- Ru(0001) (clean surface), reaction HfCp2Me2 → C12H15Hf* + H* (by C-H scission; HfCp2Me2 = bis(cyclopentadienyl)dimethylhafnium) at a full inhibitor layer of butanal (bound by butanal → C4H7O* + ½ H2; 3.8 per nm²), 1.57 nm² cell: r2SCAN+rVV10 (remark: the inhibitors move aside, over an unknown barrier) reacting C–H bond distance at the saddle point 1.57 Å, reacting H–Ru bond distance at the saddle point 1.66 Å, reacting C–Ru bond distance at the saddle point 2.10 Å
- bare TiN(100) slab, reaction MoF6 → MoF5* + F* at a full inhibitor layer of acetic acid (bound by AcOH → C2H3O2* + ½ H2; 5.6 per nm²), 1.78 nm² cell, gas at 10 Pa: transition-state theory on optB88-vdW//r2SCAN+rVV10 (remark: not checked against measurements; each molecule is taken to wait as the bound ion; from a constrained structure, not a true saddle; its electronic state is in doubt; the adsorbed precursor is ionized, so this holds only at about one per cell; the inhibitors move aside, over an unknown barrier; the top may be a constrained point on the way into the layer; with estimated vibrations) log10 of the first-order rate constant for reaction of the adsorbed species, in s⁻¹, at 400 °C -0.1, log10 of the forward turnover frequency in s⁻¹ at 400 °C, neglecting the reverse reaction -0.4
- amorphous WO3 with 4.1 × 10¹⁴ OH/cm² (model of W native oxide), HfCl4 adsorbed on a full inhibitor layer of trimethoxy(propyl)silane (bound by Si(nPr)(OMe)3 + H* → SiC5H13O2* + CH4O; 2.0 per nm²), 1.46 nm² cell: optB88-vdW//r2SCAN+rVV10 (remark: not checked against measurements; one patch of a glass that a learned potential made) adsorption energy for molecular (undissociated) adsorption, negative if favourable -1.01 eV
- amorphous TiO2 with 4.1 OH per nm², carrying the product of O-H* + Ru(dmpd)2 → O-Ru(dmpd)* + Hdmpd, reaction Ru(dmpd)* + H2 → RuH* + Hdmpd, 1.46 nm² cell: r2SCAN+rVV10 (remark: not checked against measurements; one patch of a glass that a learned potential made; the precursor's own reaction is doubtful) Ea from the adsorbed state 0.33 eV, apparent barrier (transition state vs. separated reactants) -0.14 eV, energy change of reaction from isolated reactants to adsorbed products -0.42 eV, energy of the separated products relative to the separated reactants 3.14 eV, product desorption energy 3.56 eV
- hexagonal La2O3(0001) surface with a hydroxyl density of 10.0 OH/nm², reaction MoCl5 → MoCl4* + Cl* at a full inhibitor layer of butanethiol (bound by BuSH + OH* → C4H9S* + H2O; 5.8 per nm²), 1.20 nm² cell, gas at 10 Pa: transition-state theory on HSE06-D3(BJ)//r2SCAN+rVV10 (remark: not checked against measurements; a structure isn't fully relaxed; a surface atom is drawn up, over an unknown barrier; from a constrained structure, not a true saddle; its electronic state is in doubt; the slab has a lower form; the surface has many forms, and lower ones may exist; with estimated vibrations) log10 of the first-order rate constant for reaction of the adsorbed species, in s⁻¹, at 400 °C -15.6
- (-111) facet of monoclinic HfO2 bearing 2.3 terminal and 2.3 bridging hydroxyl (OH) groups per square nanometer, RuO4 adsorbed, 1.31 nm² cell, gas at 10 Pa: transition-state theory on r2SCAN+rVV10 (remark: not checked against measurements) base-10 logarithm of the equilibrium fractional coverage of the intact adsorbate at 250 °C, without reactions -0.3
- amorphous Si3N4 with 4.3 NH2 and 4.3 NH per nm², reaction N-H* + Ir(MeCp)(chd) → N-Ir(chd)* + MeCpH (Ir(MeCp)(chd) = (1,3-cyclohexadiene)(methylcyclopentadienyl)iridium), 1.16 nm² cell, gas at 10 Pa: transition-state theory on ωB97M-V//r2SCAN+rVV10 (remark: r2SCAN+rVV10 missed its lab check on sticking probabilities; a higher saddle may lie on the way; includes a surface proton's move; its edge-sharing tetrahedra may be unusually reactive; one patch of a glass that a learned potential made; the slab has a lower form) log10 of the site-normalized net reaction rate in s⁻¹ at 150 °C, with competing channels neglected -15.8, log10 of the site-normalized net reaction rate in s⁻¹ at 250 °C, with competing channels neglected -13.3, log10 of the site-normalized net reaction rate in s⁻¹ at 350 °C, with competing channels neglected -11.5, log10 of the site-normalized net reaction rate in s⁻¹ at 450 °C, with competing channels neglected -10.2
- Cu(111) (clean surface), reaction [C3H7O]* + HfCp(NMe2)3 → NMe2* + [C3H7O]Hf(C5H5)(NMe2)2 (HfCp(NMe2)3 = (cyclopentadienyl)tris(dimethylamido)hafnium) at a full inhibitor layer of isopropanol (bound by iPrOH → C3H7O* + ½ H2; 3.4 per nm²), less one molecule per cell,, 1.48 nm² cell: optB88-vdW//r2SCAN+rVV10 (remark: not checked against measurements; a lower path may exist) apparent barrier (transition state vs. separated reactants) 0.43 eV, Ea from the adsorbed state 1.71 eV
- bare W(110), reaction [C4H9S]* + W(CO)6 → [C4H9S]W(CO)5* + CO at a full inhibitor layer of butanethiol (bound by BuSH → C4H9S* + ½ H2; 6.1 per nm²), less one molecule per cell,, 1.48 nm² cell: rev-vdW-DF2//r2SCAN+rVV10 (remark: not checked against measurements; the reference layer relaxed to a lower form) energy of the separated products relative to the separated reactants 0.23 eV
- Cu2O(100) with 5.6 bridging OH per 100 Å² (model for the native oxide on copper), reaction C2H5O* + H2O → EtOH + OH* at a full inhibitor layer of ethanol (bound by EtOH + OH* → C2H5O* + H2O; 5.6 per nm²), 1.43 nm² cell: optB88-vdW//r2SCAN+rVV10 (remark: r2SCAN+rVV10 missed its lab check on layers' densities and losses) Ea from the adsorbed state 0.84 eV, apparent barrier (transition state vs. separated reactants) 0.70 eV, energy of the separated products relative to the separated reactants 0.26 eV
- Mo(110) (clean surface), inhibitor layer of pinacolborane (bound by HBpin → BC6H12O2* + ½ H2), 1.54 nm² cell: optB88-vdW//r2SCAN+rVV10 (remark: r2SCAN+rVV10 missed its lab check on layers' densities and losses) saturation uptake per unit area, until sites run out or further molecules gain over 1.5 eV less than the first 2.6 molecules per nm²
- dried amorphous SiO2 surface exposing strained Si sites (free OH density 1.4 nm⁻²), reaction [C4H9S]* + Ru(EtCp)2 → EtCp* + [C4H9S]Ru(EtCp) (Ru(EtCp)2 = bis(ethylcyclopentadienyl)ruthenium) at a full inhibitor layer of butanethiol (bound by BuSH → C4H9S* + H*; 0.7 per nm²), 1.45 nm² cell, gas at 10 Pa: transition-state theory on optB88-vdW//r2SCAN+rVV10 (remark: not checked against measurements; from a constrained structure, not a true saddle; one patch of a glass that a learned potential made; the slab has a lower form; with estimated vibrations) log10 of the first-order rate constant for reaction of the adsorbed species, in s⁻¹, at 250 °C -17.3
- wurtzite-structure (B4) CoO(0001) with 5.7 bridging OH per nm², standing in for the native oxide of cobalt, reaction HfCp2Me2 → Hf(C5H5)2Me* + Me* (HfCp2Me2 = bis(cyclopentadienyl)dimethylhafnium), 1.40 nm² cell: HSE06-D3(BJ)//r2SCAN+rVV10 (remark: r2SCAN+rVV10 missed its lab check on barriers; a lower path may exist) Ea from the adsorbed state 0.48 eV, apparent barrier (transition state vs. separated reactants) -0.38 eV
- hydroxylated m-ZrO2(-111) with 4.5 × 10¹⁴ bridging OH/cm², reaction MoCl5 → MoCl4* + Cl* at a full inhibitor layer of butanal (bound by butanal + H* → C4H9O*; 3.0 per nm²), less one molecule per cell,, 1.33 nm² cell: r2SCAN+rVV10 (remark: an unconfirmed saddle) reacting Mo–O bond distance at the saddle point 1.70 Å, reacting Cl–Zr bond distance at the saddle point 2.60 Å, reacting Mo–Cl bond distance at the saddle point 3.71 Å
- a-MoO3 surface (4.1 OH nm⁻²) representing the native oxide of molybdenum, reaction C4H12NOSi* + H2O → C4H13NOSi + OH* at a full inhibitor layer of bis(dimethylamino)dimethylsilane (bound by SiMe2(NMe2)2 + H* → SiC4H12N* + C2H7N; 2.0 per nm²), 1.46 nm² cell: optB88-vdW//r2SCAN+rVV10 (remark: r2SCAN+rVV10 missed its lab check on layers' densities and losses; one patch of a glass that a learned potential made) energy of the separated products relative to the separated reactants 1.00 eV
- OH/H-terminated Si(100)-(2×1) (one of each per dimer, all OH on the same side of the dimer row), tricarbonyl(trimethylenemethane)ruthenium adsorbed on a full inhibitor layer of (dimethylamino)trimethylsilane (bound by SiMe3(NMe2) + H* → SiC3H9* + C2H7N; 3.4 per nm²), less one molecule per cell,, 1.18 nm² cell, gas at 10 Pa: transition-state theory on optB88-vdW//r2SCAN+rVV10 (remark: not checked against measurements; with estimated vibrations) base-10 logarithm of the equilibrium fractional coverage of the intact adsorbate at 250 °C, without reactions -5.1